DFT results

Formula & Functional & Remark & Rate per path of hopping along the step's foot (25 °C) [s⁻¹] & Rate per path of hopping along the step's foot (100 °C) [s⁻¹] & Rate per path of hopping along the step's foot (250 °C) [s⁻¹] & Rate per path of hopping along the step's foot (400 °C) [s⁻¹] \\
\hline
isolated Rh adatom at a close-packed step edge of Cu(100) & transition-state theory on PBEsol with r²SCAN+rVV10's prefactor & the same calculation in r2SCAN+rVV10 missed its lab check on barriers; the adatom is metastable, as it's lower once it enters or rearranges the surface & 18000 & 840000 & 6.6e+07 & 7.4e+08 \\
isolated Ru adatom at a close-packed step edge of Ir(100) & transition-state theory on RPBE with r²SCAN+rVV10's prefactor & the same calculation in r2SCAN+rVV10 missed its lab check on barriers; functionals disagree on its spin & 0.00059 & 0.98 & 4600 & 500000 \\
isolated W adatom at a close-packed step edge of Mo(110) & transition-state theory on PBEsol with r²SCAN+rVV10's prefactor & the same calculation in r2SCAN+rVV10 missed its lab check on barriers & 0.92 & 290 & 200000 & 7.4e+06 \\
single tungsten adatom at the B-type step edge, with its triangular microfacet, on rhodium (111) & transition-state theory on RPBE with PBEsol's prefactor & the same calculation in r2SCAN+rVV10 missed its lab check on barriers; the adatom is metastable, as it's lower once it enters or rearranges the surface & 88000 & 2.6e+06 & 1.2e+08 & 1e+09 \\